{"formula": "CSe2", "sg": "P-3m1", "xc": "vdW-DF-C09", "DOS near E_F (about ±0.2 eV) [states/eV per atom]": 0.568, "average Fermi velocity [10⁵ m/s]": 6.068}
{"formula": "AlSnZnZr", "sg": "No. 47", "xc": "PBEsol", "DOS near E_F (about ±0.2 eV) [states/eV per atom]": 0.456, "average Fermi velocity [10⁵ m/s]": 5.957, "Voigt–Reuss–Hill shear modulus [GPa]": 46.64, "aggregate Young's modulus Y (VRH) [GPa]": 121.0, "Poisson's ratio (Voigt–Reuss–Hill average)": 0.296, "isotropic aggregate V_P [km s⁻¹]": 4.847}